Simulation summary

| Compound | Symmetry | Case | Method | Remark | Result |
|---|---|---|---|---|---|
| indium gallium oxide (amorphous, 3 In per 1 Ga) | - | O atom (bonded to 2 In and 1 Ga; 3.62 Å from the defect) at an O vacancy (charge +2; the missing O was bonded to 2 In and 2 Ga; nearest metals Ga at 2.2 Å, Ga at 2.3 Å, In at 2.3 Å, In at 2.4 Å and Ga at 3.6 Å) | r²SCAN | such values missed their lab check; a learned potential made the glass | C_Q (e²qQ/h) of ¹⁷O 5.07 MHz; EFG asymmetry parameter η 0.74 |
| molybdenum silicide (Mo5Si3) | I4/mcm, tetragonal | W5Si3 structure, sheared on the (010) plane in the [001] direction, all other stresses zero | r²SCAN | - | Cauchy shear stress at 21% shear strain 17.0 GPa; Cauchy shear stress at 24.5% shear strain 17.3 GPa; Cauchy shear stress at 28% shear strain 17.0 GPa; Cauchy shear stress at 31.5% shear strain 14.9 GPa |
| wurtzite GaN | P63mc | P on N's site next to a vacancy of N, charge 0, Cs symmetry, local vibrational mode: the 2nd highest of 3, mainly a stretch of Ga-P, in a phonon gap | HSE06 at r2SCAN's lattice | its lab check passed, but had no case like this | harmonic wavenumber 449 1/cm |
| Si3N4/Al0.25Ga0.75N system (polar Al0.25Ga0.75N orientations) | - | N atom (bonded to 2 Si at 1.60 to 1.64 Å with an angle of 131°; 1.8 Å from the defect's centre; 3.7 Å into the amorphous Si3N4 from the interface at the N face (000-1) of Al0.25Ga0.75N) at an N vacancy (charge -1; 2.3 Å into the amorphous Si3N4 from the interface at the N face (000-1) of Al0.25Ga0.75N) in a stack | HSE | one small model of the interface; includes a wider rearrangement of the stack; a bond of the stack has broken; a lower structure may be missing | IAO partial charge on N in the ground state -1.18 e |
| α-cristobalite SiO2(101) with a single-silanol density of 4.9 nm⁻² | - | band of the Si-O stretch of OH bonded to Si (mixed with the motion of the slab's own bonds; 2 modes per cell) at the reacting site before the step O-SiH2I* + H2O → O-SiH2(OH)* + HI (earlier: SiH2I2 binds at O-H and loses I as HI), in-plane cell area of 1.6 nm² | r2SCAN+rVV10 | such values missed their lab check in r2SCAN+rVV10 | harmonic vibrational frequency (intensity-weighted average) 947 1/cm; harmonic wavenumber with deuterium substituted for hydrogen 924 1/cm |
| hydroxylated monoclinic HfO2(-111), with 2.3 terminal OH and 2.3 bridging OH per nm² | - | reaction O-Hf(OtBu)3* + H2O → O-Hf(OH)(OtBu)2* + tBuOH (co-reactant's ligand exchange; following O-H* + Hf(OtBu)4 → O-Hf(OtBu)3* + tBuOH; the grafted Hf is bonded to two O of the surface), 1.31 nm² cell | rev-vdW-DF2//r2SCAN+rVV10 | not checked against measurements | adsorption energy before reaction (negative if bound) -1.19 eV; energy of the separated products relative to the separated reactants -0.27 eV; energy change from separated reactants to products still adsorbed on the surface -1.35 eV; product desorption energy 1.08 eV |
| diamond cubic Si | Fd-3m, cubic | Pt_Si–S_Si, net magnetization 1 μB (q = +1), 2 μB (q = 0) | r²SCAN | the spin is unsure; from an extrapolated curve; such values missed their lab check | lattice relaxation energy in charge state +1, starting from the relaxed structure of charge state 0 0.09 eV; dimensionless Huang–Rhys coupling constant S for the defect relaxing in charge state +1 from its charge 0 geometry 4.1 |
| gas-phase dissociation Sn(allyl)Me3 → SnMe3 + allyl | - | - | CCSD(T)//ωB97X-D3(BJ) | not checked against measurements | bond dissociation energy at 0 K 2.42 eV |
| sapphire (Al2O3) | - | Te_O defect, net magnetization 0 μB (q = +4), 1 μB (q = +3) | HISS | it has rearranged away from the named sites; one charge is never the lowest (negative U); an unsure charge correction; such values missed their lab check | 0 K emission peak width (FWHM) for capture of a CBM electron by the +4 charge state 0.68 eV; full width at half maximum of the emission band at 0 K for hole capture at charge +3 0.68 eV |
| Ga impurity at the Mo(110)/bcc-Ta(110) coincidence-site-lattice interface | - | one solute atom per 0.63 nm², with Ta strained 1.1% and 1.1% to fit a 9:8 surface-cell match at 19.5° rotation | r²SCAN | this method missed its lab check; an idealized interface, with no sites tried inside the Ta; an atom of the conductor has entered the other material | free-surface minus interface segregation energy per solute atom (Rice-Wang, negative = embrittling), with the solute on the Ta fracture surface -1.07 eV; change in work of separation per unit area (solute on the Ta fracture surface) -0.27 J/m^2 |
| A-type La2O3 | - | F_O–N_O, charge -1, spin 1/2, on the O site with 6 La at a mean 2.73 Å and the O site with 4 La at a mean 2.39 Å, about Cs symmetry, nucleus: La with 1 N at 2.33 Å, 5 O at 2.35 to 2.89 Å and 1 F at 2.82 Å, 3.73 Å from the atom with the most spin, mean of 2 alike | HSE | this charge is never the stable one; the defect's images may have set the spin's place | atomic spin population (Voronoi partitioning) 0.043 electrons; p contribution to the site's PAW-sphere spin magnetisation 0.001 electrons; atomic d spin population ρd (PAW sphere) 0.018 electrons; f-projected spin magnetization within the atom's PAW sphere 0.006 electrons |
| indium gallium oxide (amorphous, 2 In per 1 Ga) | - | O atom (bonded to 1 In and 2 Ga; 2.70 Å from the defect) at interstitial H (charge -1; as H on metal; nearest metals Ga at 1.6 Å, In at 2.1 Å, Ga at 3.0 Å, Ga at 3.1 Å and Ga at 3.4 Å) | LAK on r2SCAN geometries | such values missed their lab check; a learned potential made the glass; usually not the lowest form at this charge | C_Q (e²qQ/h) of ¹⁷O 3.73 MHz |
| amorphous In-Ga-Zn oxide (In:Ga:Zn = 1:1:4) | - | O atom (bonded to 4 Zn; 2.98 Å from the defect) at interstitial H (charge +1; as a hydroxyl; nearest metals Zn at 2.4 Å, Ga at 2.4 Å, Zn at 2.6 Å, In at 2.7 Å and Ga at 2.8 Å) | r²SCAN | such values missed their lab check; a learned potential made the glass; includes a lasting rearrangement of the glass | C_Q (e²qQ/h) of ¹⁷O 1.93 MHz; EFG asymmetry parameter η 0.59 |
| Ge(100)-2×1 surface saturated with H–Ge–Ge–SH dimers, all oriented the same way within a row | - | Cl atom (in Cl3Hf; bonded to Hf; Cl-Hf 2.38 Å; one of 2 alike) of the adsorbed product of the step S-H* + HfCl4 → S-HfCl3* + HCl, adsorption density 0.78 nm⁻² | r2SCAN+rVV10 | the product may have lower forms | vertical offset Δz from the highest non-H atom of the pre-adsorption surface 0.7 Å |
| the gas-phase ion-pair formation e⁻ + SiBr(NMe2)2 → SiBr(NMe2)⁻ + NMe2⁺ (rearranged) + e⁻ | - | - | B2GP-PLYP-D3(BJ)//ωB97X-D3(BJ) | not checked against measurements | thermochemical threshold Eth(0 K) 7.34 eV |
| S-substitutional Zn in freestanding ML 2H-MoS2 | - | - | rev-vdW-DF2 | not checked against measurements | formation energy of the neutral defect, with Zn from its hcp phase and S from its α phase 3.43 eV |